Calculated properties

Compound  Space group  Case  Theory  Result
BaCuCrTe3  P21/m  neutral Te vacancy (next to 1 Cr and 3 Cu), 24-atom cell  CAM-B3LYP  calculated widest DOS gap near the Fermi level E_F 2.685 eV; calculated energy separation between the highest filled and lowest empty states 2.685 eV; total spin moment m_s of the cell 12 Bohr magnetons; maximum atom-resolved spin moment 3.622 Bohr magnetons
ZnMg5  R32  (10-10) facet, film thickness 9.2 Å  r²SCAN  E_vac − E_F 3.70 eV